DFT results

According to HSE06, TaNbV3 intermetallic in Cm, #8 (under 9 GPa pressure) has a calculated band gap of 0.00 eV.

According to optB88-vdW+SOC, WPtNi intermetallic in P4/nmm, #129 has a calculated band gap of 0.00 eV.

At the r²SCAN+SOC level, Cu2GeTe3 (copper germanium telluride) in Imm2, #44 (ε_[001] = -1.5%, uniaxial) shows a calculated band gap of 0.00 eV.

According to r²SCAN+rVV10, lanthanum zinc silicide (LaZn3Si) in I4mm, #107 has a calculated band gap of 0.00 eV.

At the HSE06 level, Zr4W intermetallic in P-1, #2 shows a calculated band gap of 0.00 eV.

According to optPBE-vdW, HfSn2 in Cmcm has a calculated band gap of 0.00 eV.

At the MS0 level, C15 TaCo2 shows a calculated band gap of 0.00 eV.

At the HSE06 level, Ag2ZnSiS2Te2 in Fmm2, #42 shows a calculated band gap of 0.69 eV.

According to HSE06, Cd2Zn3S2Te3 in R3m, #160 (under 0.5 GPa pressure) has a calculated band gap of 0.95 eV.

According to HSE06, Ga3AsSb2 in Imm2 has a calculated band gap of 0.76 eV.

According to HSE06, CdPb2Se3 in P-3m1 (on the lattice of MgPb2Se3) has a calculated band gap of 0.77 eV.

At the HSE06 level, AgIr2Cu intermetallic in P4/mmm, #123 shows a calculated band gap of 0.00 eV.

According to GW (G0W0 from HSE06), Ga3AlP2As2 in Pmm2 has a calculated band gap of 2.07 eV.

According to r²SCAN+rVV10, Pb3Sn2SeTe4 in I4mm, #107 has a calculated band gap of 0.27 eV.

At the r²SCAN+D3(BJ)-ATM level, La2AgP2O in C2/m, #12 shows a calculated band gap of 0.35 eV.

According to AM05, cesium magnesium hydride (Cs2MgH4) in I4/mmm, #139 (ε_[100] = -0.8%, uniaxial) has a calculated band gap of 2.91 eV.